Compound	Space group	System	Functional	Result
wurtzite InN	P63mc, hexagonal	N-site H, in the q = +2 charge state	HSE06 hybrid DFT	d(H–In) for the 3 closest In atoms 2.28 Å; 4th shortest H–In interatomic distance 2.69 Å
ZB InP	-	P-site H, charge state +2, H relaxed off-center	DFT (PBEsol)	d(H–In) for the 2 closest In neighboring H or its starting site 2.08 Å; H–In bond-stretching force constant k (2 closest In among the neighbours of H and of its original site) 0.5 eV/Å²; interatomic distance between H and the 3rd through 4th nearest of the indium atoms neighboring it or its unrelaxed position 3.70 Å; H–In stretching force constant for the 3rd to 4th nearest In among the neighbors of H and of its initial site -0.2 eV/Å²